Calculated properties

compound & symmetry & case & method & result \\
\hline
ordered Mg$_{0.5}$Zn$_{0.5}$Ag & Fm$\bar{3}$m & - & LDA & N(E) within ~0.2 eV of E$_{F}$ 0.250 states/eV per atom; mean carrier speed at the Fermi energy 13.67 10⁵ m/s; Hill shear modulus 29.85 GPa; Hill Young's modulus E$_{H}$ 81.78 GPa; C$_{11}$ 115.9 GPa; C$_{12}$ 99.32 GPa \\
Sc$_{3}$Te & Cmcm & - & WC & N(E) within ~0.2 eV of E$_{F}$ 1.228 states/eV per atom \\
ordered Sn$_{0.5}$Ge$_{0.25}$Si$_{0.25}$ & P3m1 & -0.75% isotropic strain within the (11$\bar{2}$0) plane & GGA-PBEsol & N(E) within ~0.2 eV of E$_{F}$ 0.271 states/eV per atom; mean carrier speed at the Fermi energy 4.403 10⁵ m/s; ΔE vs. the undeformed cell 0.860 meV per atom; average in-plane normal stress (+ tensile, − compressive) -0.640 GPa \\
Y$_{2}$Zn$_{2}$Te & P$\bar{6}$m2 & - & HSE & N(E) within ~0.2 eV of E$_{F}$ 0.435 states/eV per atom \\
BeAlB & F$\bar{4}$3m & - & r²SCAN & N(E) within ~0.2 eV of E$_{F}$ 0.017 states/eV per atom \\
TaSnS$_{3}$Te & P3m1 & - & rVV10 & N(E) within ~0.2 eV of E$_{F}$ 0.734 states/eV per atom \\
LaMgZn$_{2}$ & Amm2 & - & r²SCAN & N(E) within ~0.2 eV of E$_{F}$ 0.487 states/eV per atom; mean carrier speed at the Fermi energy 3.949 10⁵ m/s; isotropically averaged Drude plasma energy 3.130 eV; product of resistivity and electron mean free path, averaged over directions 24.18 10⁻¹⁶ Ω m² \\
Au$_{2}$Al & C2/m & - & GGA-PBEsol & N(E) within ~0.2 eV of E$_{F}$ 0.248 states/eV per atom \\
LaPt2ZnSi2 & P-3m1 & - & r²SCAN & N(E) within ~0.2 eV of E$_{F}$ 0.425 states/eV per atom; isotropically averaged Drude plasma energy 5.270 eV; intraband plasma energy for polarisation parallel to the basal plane 5.773 eV; Drude plasma energy ħω_p along the c axis 4.082 eV; product of resistivity and electron mean free path, averaged over directions 12.79 10⁻¹⁶ Ω m²; in-plane ρ$_{0}$ × λ (⊥ c) 11.08 10⁻¹⁶ Ω m² \\
A15 Mo$_{3}$Pt & Pm$\bar{3}$n & - & HISS & N(E) within ~0.2 eV of E$_{F}$ 0.671 states/eV per atom \\
TaAgAl & I4mm & using the TaPtAl cell parameters & rev-vdW-DF2 & N(E) within ~0.2 eV of E$_{F}$ 0.454 states/eV per atom; mean carrier speed at the Fermi energy 4.403 10⁵ m/s \\
HfAl$_{2}$Mn$_{3}$ & P4/mmm & [100]–[001] shear strain: +5.4% & PBEsol+SOC & N(E) within ~0.2 eV of E$_{F}$ 1.067 states/eV per atom; largest on-site spin moment 2.726 Bohr magnetons; maximum magnitude of the site-projected orbital moment 0.033 Bohr magnetons \\
Mg$_{4}$RhCu & I422 & - & LDA (VWN) & N(E) within ~0.2 eV of E$_{F}$ 0.243 states/eV per atom \\
MgPdZn$_{2}$ & I4/mmm & - & HSE & N(E) within ~0.2 eV of E$_{F}$ 0.184 states/eV per atom; mean carrier speed at the Fermi energy 11.81 10⁵ m/s; Hill shear modulus 38.78 GPa; Hill Young's modulus E$_{H}$ 102.4 GPa; C$_{11}$ 119.0 GPa; C$_{12}$ 105.9 GPa \\
ScMo$_{5}$ & C2/m & -1.5% isotropic strain within the (001) plane & GGA-PBEsol & N(E) within ~0.2 eV of E$_{F}$ 0.691 states/eV per atom; ΔE vs. the undeformed cell 9.418 meV per atom; average in-plane normal stress (+ tensile, − compressive) -6.351 GPa \\
Zr$_{2}$InSn & P4/mmm & - & BLYP & N(E) within ~0.2 eV of E$_{F}$ 0.599 states/eV per atom; mean carrier speed at the Fermi energy 4.899 10⁵ m/s \\